Crystal & Symmetry & Functional & Lowest zone-center optical phonon frequency (negative if imaginary) [cm-1] \\
\hline
rhombohedral Sn2Ag & R-3m, rhombohedral & DFT-HSE06 & 85.49 \\